We ran PBE on RuNbB (P-62m) (remark: doubtful) and found that its DOS near E_F (about ±0.2 eV) is 0.653 states/eV per atom.